Computed values

HSE06 with spin–orbit coupling predicts that SrGa2P2 in R-3m, #166 has a thermoelectric power of the undoped crystal at 300 K with density-of-states scattering of 898 μV/K, a thermoelectric power of the undoped crystal at 600 K with density-of-states scattering of 457 μV/K and a thermoelectric power of the undoped crystal at 900 K with density-of-states scattering of 310 μV/K. r2SCAN meta-GGA predicts that SrZnOTe in P6_3mc, #186 (at 300 K) has a phonon thermal conductivity (κph) of 4.7 W m⁻¹ K⁻¹, a lattice thermal conductivity without isotope scattering of 4.8 W m⁻¹ K⁻¹, a κph with boundary scattering for 100 nm grains of 3.2 W m⁻¹ K⁻¹, a lattice thermal diffusivity of 2.9 mm²/s, a CV/V of 1.62 MJ/(m³ K) and an anharmonic phonon linewidth as a percentage of phonon frequency (weighted by heat capacity) of 1.5. r2SCAN meta-GGA gives SrAl2(PO4)2F2 in P2_12_12_1, #19 a largest component of the Pockels tensor of 0.39 pm/V, a maximum electro-optic figure of merit n³r of 1.55 pm/V and a maximum n³r/ε with ε along the applied field of 0.23 pm/V. r2SCAN with spin–orbit coupling predicts that free holes in TlTbTe2 in R-3m, #166 (remark: The undoped crystal's own electrons and holes change the coefficient by 10 μV/K or more up to 10¹⁸ per cm³ at 900 K, and the second set's often at heavier doping and lower temperature too. Those values hang on the gap, and on giving electrons and holes the same relaxation time. r2SCAN usually makes a gap too narrow. In the DFT code and without spin-orbit coupling, HSE06 gives these bands a gap of 0.94 eV) has a Seebeck coefficient S at T = 300 K and doping concentration 1e+18 cm⁻³ of 286 μV/K, a Seebeck coefficient S at T = 300 K and doping concentration 1e+19 cm⁻³ of 116 μV/K and a Seebeck coefficient S at T = 300 K and doping concentration 1e+20 cm⁻³ of 34 μV/K. HSE06 with spin–orbit coupling predicts that conduction-band electrons in ZnInGaTe4 in I-4, #82 has a peak thermoelectric power factor per relaxation time at 300 K of 8.3 ×10¹⁰ W/(m K² s), a peak thermoelectric power factor per relaxation time at 600 K of 29 ×10¹⁰ W/(m K² s) and a peak thermoelectric power factor per relaxation time at 900 K of 54 ×10¹⁰ W/(m K² s). r2SCAN meta-GGA gives kesterite Cu2BeSnSe4 (at 300 K) a third- to second-order force ratio F3/F2 in percent at classical thermal displacements of 21, a percentage of the inverse lifetime of heat-carrying phonons due to four-phonon collisions of 15 and a coherence contribution to lattice thermal conductivity in percent of 2. r2SCAN meta-GGA predicts that YSiBO5 in P3_1, #144 (remark: without LO-TO splitting) has a highest-frequency Γ mode without LO–TO splitting of 1165 cm-1. r2SCAN meta-GGA predicts that W2C in P-31m, #162 (at 600 K) (remark: metallic, and in good metals electrons carry most of the heat; by r2SCAN, their part is 16 W/(m K) at 300 K; the lattice part leaves out scattering by electrons, so may be too high) has a κL,a of 6.4 W m⁻¹ K⁻¹, a LTC along the b-axis of 6.4 W m⁻¹ K⁻¹ and a κL along c of 5.7 W m⁻¹ K⁻¹. r2SCAN meta-GGA gives IrIn3 in Pnma an Ir-projected ⟨ωph⟩ of 110 cm-1 and an In-projected ⟨ωph⟩ of 112 cm-1. r2SCAN+rVV10 gives TeO2 in P-1, #2 a Te-projected ⟨ωph⟩ of 176 cm-1 and an O-projected ⟨ωph⟩ of 402 cm-1. r2SCAN meta-GGA gives δ-LaB3O6 an electronic dielectric constant of 3.51, an ε_ion of 10.5, an index of refraction (n) of 1.87, a birefringence of 0.041, an electronic zero-frequency reflectivity R(0) of 0.092 and an electronic dipole polarizability of 9.90 Å³ per formula unit. Experiment gives LaB3O6 (monoclinic, C2/c) a refractive index of 1.662 (single crystal, at 589 nm, least principal value). r2SCAN+rVV10 gives Li2TeO3 in C2/c, #15 an RMS atomic displacement (Li, a axis, 298 K) of 0.121 Å, an rms displacement of Li along the b axis at 298 K of 0.105 Å, a square root of the c-axis mean-square displacement (MSD) of Li at 298 K of 0.134 Å, an RMS atomic displacement (Te, a axis, 298 K) of 0.094 Å, an rms displacement of Te along the b axis at 298 K of 0.087 Å and a square root of the c-axis mean-square displacement (MSD) of Te at 298 K of 0.095 Å. r2SCAN with spin–orbit coupling gives holes in RbZn2(BO3)Cl2 in R32 a peak thermoelectric power factor per relaxation time at 300 K of 13 ×10¹⁰ W/(m K² s), a peak thermoelectric power factor per relaxation time at 600 K of 21 ×10¹⁰ W/(m K² s) and a peak thermoelectric power factor per relaxation time at 900 K of 22 ×10¹⁰ W/(m K² s). r2SCAN and r2SCAN+rVV10 predicts that BaAg2HfS4 in I222, #23 has a static dielectric constant κ of 12. r2SCAN meta-GGA gives CaGa2As2 in P6_3/mmc, #194 (at 300 K) a phonon thermal conductivity in the a direction inside one 100 nm grain of 5.4 W m⁻¹ K⁻¹, a κL ∥ b (within one 100 nm grain) of 5.4 W m⁻¹ K⁻¹ and a c-axis κph within one 100 nm crystallite of 3.7 W m⁻¹ K⁻¹. r2SCAN with spin–orbit coupling gives electrons in YSeF in P21/m a Seebeck coefficient S at T = 900 K and doping concentration 1e+18 cm⁻³ of -712 μV/K, a Seebeck coefficient S at T = 900 K and doping concentration 1e+19 cm⁻³ of -514 μV/K, a Seebeck coefficient S at T = 900 K and doping concentration 1e+20 cm⁻³ of -316 μV/K and a Seebeck coefficient S at T = 900 K and doping concentration 1e+21 cm⁻³ of -122 μV/K.